Calculations on the (1 0 0) face of ordered W0.5Mo0.5Si2 (C2/m) (15.8 Å film) with DFT-r2SCAN yield a work function Φ of 4.61 eV.